{"compound": "Sn4Si3C", "space_group": "P3m1", "method": "MACE-MPA-0 (machine-learned potential)", "average volume per atom [Å^3/atom]": 24.7}
{"compound": "Rb3SeF", "space_group": "Pm-3m", "method": "GGA-PBEsol", "average volume per atom [Å^3/atom]": 30.4}
{"compound": "V2CSb", "space_group": "P63/mmc", "method": "mBEEF", "average volume per atom [Å^3/atom]": 13.2}
{"compound": "Cd2SSe", "space_group": "P-4m2", "method": "r2SCAN-L", "average volume per atom [Å^3/atom]": 27.4}